Computed values

Within r²SCAN, sphalerite-structure BeO:Zn (41.7 at.% of cations) (cell and ions relaxed to zero stress, single Be28Zn20O48 SQS cell) (remark: not checked against measurements) is found to have a cell length a of 4.110 Å. Within rev-vdW-DF2//r²SCAN+rVV10, originally adsorbate-free Ge(100) with buckled dimer rows in p(2×2) order, with 6.3 I nm⁻² added by adsorption (1.28 nm² surface cell) (remark: r2SCAN+rVV10 missed its lab check on level shifts) is found to have a shift of the vacuum level from the unmodified surface, relative to the potential deep in the slab of 0.66 eV. GaSe 4-layer slab, AbbA/BccB/CbbC/AccA stacking (sites labeled bottom to top, uppercase for anions and lowercase for cations) was studied in LDA (remark: not checked against measurements; the LDA lacks long-range dispersion), where its binding energy per pair of adjacent layers equals 8.85 meV Å⁻². A (30-34) slab of Co (space group P6_3/mmc) (unreconstructed stepped surface, (10-11) terraces with closely spaced top two planes, PBEsol minimum-energy edge termination with 7-fold coordinated Co as its least coordinated atom) was studied in RPBE on rescaled PBEsol geometries (remark: not checked against measurements), where its surface energy σ equals 2.21 J m-2. Measurements on Co (Fm-3m) find a mean surface energy of 1.95 J/m² (solid at melting point). An In atom (bonded to 6 O; to 5 O without the defect; 3.69 Å from the defect) at an O vacancy holding one H (charge +1; as H on metal; the missing O was bonded to 4 In; nearest metals In at 2.2 Å, In at 2.3 Å, In at 2.3 Å, In at 2.4 Å and In at 3.6 Å) in amorphous In-Ga oxide (In:Ga = 3:1) was studied in r²SCAN (remark: not checked against measurements; a learned potential made the glass; without the cell's charged background, about 0.2 eV higher per unit of positive charge; with the core hole its sign may differ), where its initial-state In 1s core-level shift (CLS) from the mean In binding energy in the defect-free film equals 0.21 eV and its initial-state In 1s core-level binding energy shift relative to the same atom in the defect-free structure equals -0.17 eV. The etch step (*N)2(*NH)Si(SH) + HCl(g) → (*N)2(*NH)SiCl + H2S(g) (HCl replacing SH) on β-Si3N4(0001) with 6.0 NH2 and 6.0 NH per nm² (1.50 nm² cell) was studied in HSE06-D3(BJ)//r²SCAN+rVV10, where its calculated electronic band gap of the thin slab prior to the step, with surface states included equals 4.36 eV, its vacuum-referenced highest occupied eigenvalue of the slab prior to the step equals -5.16 eV, its position of the slab's lowest empty level prior to reaction, with the vacuum level set to zero equals -0.80 eV, its calculated E_g (thin slab with surface states, after the step, any gaseous product desorbed) equals 4.36 eV, its top of the slab's occupied states relative to vacuum at the end of the step, with any evolved gas removed equals -5.14 eV and its slab LUMO energy vs. vacuum after reaction, with any gas-phase product removed equals -0.77 eV. Within r²SCAN, Fe on La's site in hexagonal La2O3 (space group P-3m1) (net spin 4 μB at charge -1 and 3 μB at charge -2) (remark: it has rearranged away from the named sites) is found to have a generalized coordinate change ΔQ, charge states -1/-2 of 8.06 amu^½ Å and a largest shift in atomic position between the relaxed -1 and -2 charge states of 0.93 Å. the reaction Al(dmap)(CH3)* → Al(dmap)* + CH3* on Al/Cu-terminated η2-CuAl(001) (axes b < c < a) (dmap: 1-dimethylamino-2-propoxide) was studied in harmonic transition-state theory on optB88-vdW//rev-vdW-DF2 (remark: the same calculation in rev-vdW-DF2 missed its lab check on barriers; the barrier may be too low, as DFT didn't follow the whole path), where its log10 k_fwd (s⁻¹) at 200 °C equals 3.5, its log10 k_fwd (s⁻¹) at 300 °C equals 5.1, its log10 k_fwd (s⁻¹) at 400 °C equals 6.3 and its log10(k_rev/s⁻¹) at 300 °C, per site at unit coverages equals 4.5. Within r²SCAN, the hydrogen-hydrogen pair (H_{i}–H_{i}) in rhombohedral LaAlO3 (space group R-3c) (charge 0, Ci symmetry, local vibrational mode: the 2nd highest of 5, a hindered rotation of H2, far from harmonic) is found to have a harmonic wavenumber of 1787 cm-1 and a harmonic wavenumber with deuterium substituted for both of the defect's hydrogen atoms of 1264 cm-1. Within ωB97M-V on a saddle from the learned potential OrbMol-v2, the gas-phase protolysis TaH3Cp2 + HBr → TaH3CpBr + CpH (remark: not checked against measurements; DFT didn't confirm this saddle) is found to have an E_el(TS) − E_el(separated reactants) for singlet step 1 of 2 of 115.6 kJ mol⁻¹ and an E_el(TS) − E_el(separated reactants) for singlet step 2 of 2 of 140.6 kJ mol⁻¹. The reaction O-H* + B(NMe2)3 → O-B(NMe2)2* + HNMe2 (first ligand exchange) on OH-terminated α-cristobalite SiO2(101) with 4.9 OH nm⁻² as single silanols (1.63 nm² supercell) was studied in rev-vdW-DF2//r²SCAN+rVV10 (remark: r2SCAN+rVV10 missed its lab check on barriers; a lower path may exist), where its barrier height ΔE‡ referenced to the adsorbed reactant state equals 0.47 eV, its saddle-point energy relative to the reactant asymptote equals -0.29 eV, its reverse barrier from the adsorbed products equals 0.29 eV and its overall energy barrier including desorption (largest rise from any state to a subsequent one) equals 0.47 eV. the reaction Ru(Me-amd)2(CO)2* → Ru(Me-amd)(CO)2* + Me-amd* on Al-terminated RuAl(100) precovered with 22.3 Ru per nm² (1.61 nm² cell, Me-amd: N,N'-dimethylacetamidinate) was studied in rev-vdW-DF2 (remark: this method missed its lab check on clean surfaces' barriers; the surface itself rearranges; the layer rearranges into a higher form than its reference, and a lower one may exist; the search may have missed a lower arrangement of the layer; no saddle, as the path falls straight to the products), where its E_max(proposed path) − E(gas-phase reactant) equals -6.67 eV. Within r²SCAN, a Ga atom (bonded to 4 O; 3.52 Å from the defect) at interstitial H (charge +1; as a hydroxyl; nearest metals Ga at 2.4 Å, Zn at 2.5 Å, In at 2.9 Å, Zn at 3.0 Å and Ga at 3.3 Å) in amorphous InGaZnO4 (cooled at 3 K/ps) (remark: such values missed their lab check; a learned potential made the glass; the sign means little, as η is near 1) is found to have a ⁷¹Ga C_Q of 12.7 MHz and a η_Q of 0.92. Within HSE06-D3(BJ)//r²SCAN+rVV10, the reaction CoCp(CO)2 → Co(C5H5)(CO)* + CO (neutral ligand's displacement) on hydroxylated α-Al2O3(0001), with 15.3 bridging OH per nm² (1.37 nm² cell) (remark: not checked against measurements; a spin crossing wasn't calculated) is found to have an overall energy barrier including desorption (largest rise from any state to a later one) of 1.65 eV. Within G0W0@ωB97X-D3(BJ)//ωB97X-D3(BJ), gaseous Si(NEt2)(OMe)3 (name: (diethylamino)trimethoxysilane) is found to have a binding energy of occupied level 1 counted down from the HOMO, degenerate levels counted once of 8.6 eV, a binding energy of occupied level 2 counted down from the HOMO, degenerate levels counted once of 10.7 eV, a binding energy of occupied level 3 counted down from the HOMO, degenerate levels counted once of 11.1 eV, a binding energy of occupied level 4 counted down from the HOMO, degenerate levels counted once of 11.4 eV, a binding energy of occupied level 5 counted down from the HOMO, degenerate levels counted once of 11.6 eV and a binding energy of occupied level 6 counted down from the HOMO, degenerate levels counted once of 11.9 eV. An O atom (bonded to 3 In; 3.11 Å from the defect) at interstitial H (charge +1; as a hydroxyl; nearest metals In at 2.6 Å, In at 2.7 Å, In at 2.7 Å, In at 2.8 Å and In at 2.8 Å) in amorphous In-Zn-O with In:Zn = 5:1 was studied in LAK on r²SCAN geometries (remark: such values missed their lab check; a learned potential made the glass), where its ¹⁷O quadrupole coupling constant (C_Q) equals 4.64 MHz. Within TASK, H_i close to the Si(111)–Si3N4 boundary (2.4 Å into the Si from interface 2, bonded to 1 Si at charge +1, bonded to 1 Si at charge -1) (remark: one site in one model; one charge is only metastable; the same calculation in HSE06 missed its lab check) is found to have a Fermi energy relative to the Si VBM at which charge states +1 and 0 are equally stable of 1.42 eV and a Fermi energy relative to the Si VBM at which charge states +1 and -1 are equally stable of 1.16 eV. Within r²SCAN, Ru replacing Si at the (101) twin boundary in C54-phase TiSi2 (in place of one silicon atom 2.0 Å off the boundary plane, one impurity atom per 0.80 nm², indexed with a < b < c) (remark: not checked against measurements) is found to have an energy of the segregated solute minus that of the solute on a substitutional site in bulk TiSi2 of -0.73 eV. the reaction Cu(acac)2(g) + chd(g) → Cu(s) + Hacac(g) + C6H6(g) + CH3C(CH2)OH(g) + CH2CO(g) (Hacac: acetylacetone (enol), acac: acetylacetonate, chd: 1,3-cyclohexadiene) was studied in ωB97M-V with measured sublimation enthalpies (remark: this method missed its lab check), where its change in enthalpy on reaction, ΔH, at 298 K equals 0.59 eV. Within CCSD(T)//ωB97X-D3(BJ), the bimolecular gas-phase exchange SiF4 + SiH2Cl2 → SiHF3 + SiHCl2F (remark: not checked against measurements) is found to have a H(TS) − H(separated reactants) at 298 K on the singlet (S = 0) surface of 184.4 kJ mol⁻¹. An O atom (bonded to 1 In and 2 Ga; 3.00 Å from the defect) at an O vacancy (charge 0; the missing O was bonded to 1 In and 2 Ga; nearest metals Ga at 1.3 Å, Ga at 1.8 Å, In at 2.4 Å, Ga at 3.3 Å and Ga at 3.6 Å) in amorphous In-Ga-O with In:Ga = 1:5 was studied in LAK on r²SCAN geometries (remark: such values missed their lab check; a learned potential made the glass), where its ¹⁷O quadrupole coupling constant (C_Q) equals 4.88 MHz. The antimony-vacancy pair (Sb_{Si}–V_{Si}) in zinc blende Si0.5Ge0.5 (alloy with ordered site occupancy, spin-only moment 1 μ_B at charge state 0, 2 μ_B at charge state -1) was studied in DD-r²SCAN + one-dimensional multiphonon theory with HSE06 coupling (remark: the same atoms are lower as another defect; the spin is unsure; from an extrapolated curve; other routes probably dominate; such values missed their lab check badly, and real capture can be far faster), where its direct multiphonon hole capture cross-section at room temperature, charge state -1 equals 4.5e-18 cm². a shorted capacitor of wurtzite Al0.67Sc0.33N (0001) between Ti-ended TiN(111) electrodes (8 cation planes thick, ordered alloy with zigzag chains of the rarer cation, rock-salt TiN strained to fit the film, abrupt single-domain model, with Hf in place of all the outermost cations at its top interface, polarized away from the top interface) was studied in PBEsol on r²SCAN+rVV10 geometries (remark: not checked against measurements; the electrode is strained by up to 5.6%), where its internal electric field along the film normal (positive along the polarization) equals 5.5 MV/cm. Within r²SCAN+rVV10, one Ne atom in La2Si2O7 glass (at one cell's bottleneck, in a ring of 2 La, 3 Si and 5 O atoms, centred 0.88 Å from the nearest atom of the undisturbed glass, closest contact Ne to Si 2.48 Å, at the transition state) (remark: a learned potential made the glass; bonds of the glass change) is found to have a Bader charge on Ne of -0.04 e, a max. glass-atom displacement of 1.92 Å, a deformation energy of the glass of 0.94 eV and a host distortion energy retained after the gas is removed of 0.12 eV.